First-principles data

monoclinic TiGe3O8 (P2) | r²SCAN+rVV10 (remark: doubtful: it includes the strain energy of another functional's geometry) | energy of mixing ΔE_mix (reference states: GeO2 and TiO2, both in space group Pbcn) 13.43 meV per atom
rhombohedral AlGaO3 (R3c) | MACE-MPA-0 (machine-learned potential) | mean atomic volume 9 Å³ per atom
RhPtNiAl3 (Amm2) | DFT (PBEsol) | lattice parameter along the a axis 2.932 angstrom | unit-cell edge length b 4.234 angstrom | c-axis length 12.69 angstrom | calculated density 9.230 g/cc | ⟨dNN⟩ 2.529 angstrom | minimum distance between any two atoms 2.488 angstrom
Pt2Si (I4/mmm), Cu substituting for Pt, 1 in 16 | DFT (PBEsol) | ΔE_sub 1.2 eV
tetragonal SiC3 (P-4m2) | PET-OMat-S (machine-learned potential) | mean atomic volume 8 Å³ per atom
(110)-oriented c-boron arsenide surface, 8.4 Å thick layer | DFT (PBEsol) | ionization energy 5.2 eV
rhombohedral Ba4HgCdSn2 (R-3m) | r²SCAN+rVV10 | min. optical phonon freq. at Γ (imag. as negative) 32.99 cm^-1
(010)-oriented orthorhombic HfZrTiN3 surface (Imm2), 4.4 Å thick layer | DFT (PBEsol) | mean density of states in a window of roughly ±0.2 eV centred on EF 0.472 states/eV per atom